Computed values

r2SCAN meta-GGA predicts that Y₂Cu₃ZnGe₄ in P4̄m2 has a bare plasma frequency ωpl of 4.24 eV, an rms band velocity at the Fermi level of 7.30 ×10⁵ m/s, a bulk resistivity × electron mean free path of 21.9 ×10⁻¹⁶ Ω m², a minimum unscreened plasma frequency of 2.39 eV, a highest plasma frequency ωp in any direction of 4.91 eV and a ρλ along the most favorable axis of 17.3 ×10⁻¹⁶ Ω m².
r2SCAN meta-GGA predicts that YMg₅Pt₂ in Immm has a dNN(Mg–Pt) of 2.68 Å and a dNN(Y–Pt) of 3.01 Å.
r2SCAN meta-GGA predicts that Ba₂Pt₂GaSn₃ in Cm has an absorption cross section per particle volume (C_abs/V) for a small sphere immersed in water, 400 to 700 nm of 18 μm²/μm³ and an absorption cross section per particle volume (C_abs/V) for a small sphere immersed in water, 700 to 1350 nm of 8.2 μm²/μm³.
r2SCAN meta-GGA predicts that Na₄OI₂ in I4/mmm has a mean Na Bader volume of 9.7 Å^3, a mean O Bader volume of 22.3 Å^3 and a mean I Bader volume of 55.2 Å^3.
r2SCAN+rVV10 predicts that Ba3GaSb in C2/m has an occupied Sb 5s band centre relative to EF of -8.64 eV, a Sb 5p orbital occupancy per atom of 4.9 and an occupied Sb 5p band centre relative to EF of -1.88 eV.
r2SCAN meta-GGA predicts that monoclinic Sr₂ScSbO₆ has a stiffness matrix element C46 of -0.3 GPa.
r2SCAN meta-GGA gives YZn₂Al in Cmcm a bulk elastic modulus of 83 GPa.
r2SCAN meta-GGA gives AgPtAuO₄ in Imma a bulk elastic modulus of 121 GPa.
r2SCAN meta-GGA gives Ba₃SrIrO₆ in R3̄c a magnetization of 0.063 T.
r2SCAN shifted to the HSE06 gap predicts that Ba(N₃)₂ in P2₁/m has a refractive index n along [010] at λ = 589 nm of 1.56, an index of refraction at 45° to the a-axis for a wavelength of 589 nm of 2.03 and a n(589 nm) at 36° from c of 2.14.
r2SCAN meta-GGA gives La₃Pd₃Zn in Cmcm an interband imaginary permittivity ε″ at 3 eV of 9.0 and an interband imaginary permittivity ε″ at 5 eV of 7.2.
HSE06 hybrid DFT predicts that CsLaMnCl₆ in P312 has a largest unsigned sphere-projected magnetic moment among manganese sites of 4.51 μ_B.
r2SCAN meta-GGA predicts that AgCrSnSe₂S₂ in Imm2 has an electron effective mass along the c axis of 0.24 m_0, an electron m* (∥ a) of 0.25 m_0 and an effective electron mass in the b direction of 0.48 m_0.
r2SCAN meta-GGA predicts that SrRhO₃ in Cmcm has a Sr 4d contribution to N(EF) in states per eV per Sr atom of 0.016, a Rh 4d contribution to N(EF) in states per eV per Rh atom of 0.71 and an O 2p contribution to N(EF) in states per eV per O atom of 0.20.
r2SCAN meta-GGA gives La6C2NS3 in C2/m a La 5d contribution to N(EF) in states per eV per La atom of 0.31, a La 4f contribution to N(EF) in states per eV per La atom of 0.032, a C 2p contribution to N(EF) in states per eV per C atom of 0.069, a N 2p contribution to N(EF) in states per eV per N atom of 0.027 and a S 3p contribution to N(EF) in states per eV per S atom of 0.033.
r2SCAN meta-GGA predicts that Mg₃Au₂Zn₂P₄ in P3̄m1 has a mean Mg Bader volume of 6.4 Å^3, a mean Au Bader volume of 25.1 Å^3, a mean Zn Bader volume of 14.1 Å^3 and a mean P Bader volume of 25.4 Å^3.
r2SCAN+U+rVV10 gives Tl₂Fe₂Cl₇ in Cm a hydrostatic pressure coefficient of the energy gap of -136 meV/GPa, a theoretical V(dE_g/dV) of 1.01 eV, a theoretical logarithmic volume derivative of the minimum direct bandgap of 0.28 eV, a logarithmic derivative of the magnetic moment with respect to volume of 0.03 and a bulk modulus under hydrostatic loading of 7.4 GPa.
r2SCAN meta-GGA predicts that Ca₄Zn₂N in I4₁/amd has a modulus of rigidity of 26.3 GPa, a Young modulus of 65.5 GPa, a Poisson's ratio (μ) of 0.24, a ρ of 3.07 g/cm^3, a bulk modulus under hydrostatic loading of 41.8 GPa and a universal anisotropy factor AU of 0.38.
r2SCAN meta-GGA predicts that Pt5AlSb in P4/mmm has a wavelength of the reflectance dip of 610 nm and a reflectance R(λ_dip) of 65 %.
r2SCAN meta-GGA predicts that Y₄Al₂P in C2/m has a modulus of rigidity of 27.5 GPa, a Young modulus of 72.2 GPa, a Poisson's ratio (μ) of 0.31, a ρ of 4.01 g/cm^3, a bulk modulus under hydrostatic loading of 62.3 GPa and a universal anisotropy factor AU of 6.7.
HSE06 hybrid DFT predicts that PbSbO2Cl in Cmcm has a theoretical Eg of 2.84 eV.
r2SCAN meta-GGA predicts that ScNiBN in P4/nmm has an absolute value of eQV_zz/h at the nickel nucleus of 7.95 MHz, a position of the highest-frequency peak in the nickel NQR spectrum of 3.97 MHz, an EFG Vzz (B) of -1.51 ×10²¹ V/m², an asymmetry parameter of the electric field gradient at B of 0.00, an absolute value of eQV_zz/h at the boron nucleus of 1.48 MHz and a position of the highest-frequency peak in the boron NQR spectrum of 0.742 MHz.
r2SCAN+rVV10 gives the 237Np Mössbauer spectrum of Cs₂Ag₂NpSe₄ in C2/m a δIS (Np, rel. to NpAl₂) of 4 mm/s.
r2SCAN meta-GGA predicts that the 193Ir Mössbauer spectrum of La₁₁Ir₄In₉ in Cmmm has an Ir IS vs. Ir metal of 1.94 mm/s.